Simulation summary

With RPBE ΔSCF on r²SCAN+rVV10 geometries, we obtain for a surface Mo atom (bonded to 10 Mo, and to 2 C of the adsorbate; 0.1 Å above the adsorbate-free surface's top heavy atom; one of 2 alike) beside intact adsorbed benzene on bare Mo(110) (coverage 0.89 per nm²) (remark: its lab check passed, but had no case like this) a Mo 3d5/2 BE (vs. EF, one-point calibration to experiment) of 227.75 eV and a binding energy offset of the molybdenum 3d5/2 photoemission peak from the substrate's own peak of -0.14 eV.